DFT results

DFT (LDA) run on Lu3 Mg1 O1 (Pm-3m, no. 221) finished: K_0 = 91 GPa